At the DFT-PBEsol level, orthorhombic CsPSSe2 [Immm] (-0.8% uniaxial strain along [100]) (remark: without LO-TO splitting) shows a maximum zone-center phonon frequency (no LO-TO splitting) of 509 cm^-1.

At the DFT-PBEsol level, cubic SrPdTe [F-43m] (remark: without LO-TO splitting) shows a maximum zone-center phonon frequency (no LO-TO splitting) of 148 cm^-1.

At the SevenNet-0 (machine-learned potential) level, orthorhombic PtPdAg4 [Pmmm] (remark: without LO-TO splitting) shows a maximum zone-center phonon frequency (no LO-TO splitting) of 169 cm^-1.

According to r2SCAN+D3(BJ), AsSeCl [P3m1] (remark: without LO-TO splitting) has a maximum zone-center phonon frequency (no LO-TO splitting) of 281 cm^-1.

At the PET-OMAD-S (machine-learned potential) level, tetragonal Cu3PS4 [I-42m] (remark: without LO-TO splitting) shows a maximum zone-center phonon frequency (no LO-TO splitting) of 459 cm^-1. When Cu3PS4 (Pmn21) is measured, the highest zone-centre phonon is 539 cm⁻¹ (298 K, A' mode, IR and Raman).

According to DFT-HSE06, tetragonal LaZnGa2 [P4/mmm] (remark: without LO-TO splitting) has a maximum zone-center phonon frequency (no LO-TO splitting) of 170 cm^-1.

According to SevenNet-l3i5 (machine-learned potential), Heusler MnCo2Sb [Fm-3m] (remark: without LO-TO splitting) has a maximum zone-center phonon frequency (no LO-TO splitting) of 213 cm^-1.

According to MACE-MPA-0 (machine-learned potential), trigonal W2TiCuAl8 [P312] (remark: without LO-TO splitting) has a maximum zone-center phonon frequency (no LO-TO splitting) of 320 cm^-1.

According to PET-OMat-S (machine-learned potential), tetragonal BaPtZn2Si [I4mm] (remark: without LO-TO splitting) has a maximum zone-center phonon frequency (no LO-TO splitting) of 271 cm^-1.

At the rVV10 level, PtSeS [P2/m] (remark: without LO-TO splitting) shows a maximum zone-center phonon frequency (no LO-TO splitting) of 314 cm^-1.

At the PET-OMat-S (machine-learned potential) level, TaRhGe [F-43m] (remark: without LO-TO splitting) shows a maximum zone-center phonon frequency (no LO-TO splitting) of 227 cm^-1.

At the SevenNet-l3i5 (machine-learned potential) level, anti-ThCr2Si2-type La2BiO2 (-0.8% biaxial strain in the (001) plane) (remark: without LO-TO splitting) shows a maximum zone-center phonon frequency (no LO-TO splitting) of 415 cm^-1.